Calculated properties

r²SCAN predicts that Cs1 Ga1 In1 O4 Rb1 (I-4, #82) (at p = 6 GPa) has a lowest optical phonon at the zone centre (negative if imaginary) of 82.07 cm⁻¹, a mean electronic relative permittivity of 3.414, a long-wavelength refractive index (mean over directions) of 1.848 and a birefringence (extraordinary less ordinary index) of -0.052.
HSE06+D3(BJ) predicts that As1 Cd1 I1 Sr1 (R-3m, #166) (fixed SrZnAsI cell) has a calculated smallest direct gap of 2.150 eV.
PET-OMat-S (machine-learned potential) gives Rb2Zn2PAs (P-6m2) a shear modulus (Hill average) of 20.78 GPa, a Young's modulus (Hill average) of 51.50 GPa, an elastic constant C11 of 88.82 GPa, an elastic constant C12 of 26.83 GPa, an elastic constant C13 of 10.71 GPa and an elastic constant C33 of 44.48 GPa.
r²SCAN predicts that Ba4MgS5 (R-3m) (on the lattice of Ba4MgSe5) (remark: without LO-TO splitting) has a highest zone-center phonon of 264 cm⁻¹.